{"formula": "CdHgZnS3", "sg": "P3m1", "xc": "PET-MAD-S 1.6 (machine-learned potential)", "E_f [eV atom⁻¹]": -0.66}
{"formula": "Al2 As1 B4 N5", "sg": "P3m1", "xc": "DFT-LDA", "remark": "doubtful: it includes the strain energy of another functional's geometry", "E_f [eV atom⁻¹]": -0.86}
{"formula": "pyrochlore Cd2Ru2O7", "xc": "SevenNet-l3i5 (machine-learned potential)", "E_f [eV atom⁻¹]": -0.97}
{"formula": "Cr7 La1 O12", "sg": "C2/m", "xc": "PBE+U", "E_f [eV atom⁻¹]": -2.42}
{"formula": "Fe1 Mn1 O6 Sb2", "sg": "C2/c", "xc": "PBE+U", "E_f [eV atom⁻¹]": -1.71}
{"formula": "ordered Zr0.25Ti0.75Si", "sg": "Pm", "xc": "PET-MAD-S 1.6 (machine-learned potential)", "E_f [eV atom⁻¹]": -0.83}
{"formula": "SnAs2CSe5", "sg": "P3m1", "xc": "rev-vdW-DF2", "E_f [eV atom⁻¹]": 0.34}
{"formula": "Hf1 O8 Ru1 Ti2", "sg": "P422", "xc": "GGA-PBE", "E_f [eV atom⁻¹]": -2.42}
{"formula": "ordered BiTa0.5Nb0.5O4", "sg": "Pm", "xc": "revTPSS", "remark": "doubtful: it includes the strain energy of another functional's geometry", "E_f [eV atom⁻¹]": -1.93}
{"formula": "Ga2 N3 Y1", "sg": "P3m1", "xc": "MACE-MPA-0+D3(BJ) (machine-learned potential)", "E_f [eV atom⁻¹]": -0.79}
{"formula": "Bi1 Sb1 V6", "sg": "P-6m2", "xc": "rSCAN", "remark": "doubtful: it includes the strain energy of another functional's geometry", "E_f [eV atom⁻¹]": -0.01}
{"formula": "Cu6 S5 Se1", "sg": "P3m1", "xc": "PBE+D3(BJ)", "remark": "doubtful: it includes the strain energy of another functional's geometry", "E_f [eV atom⁻¹]": -0.21}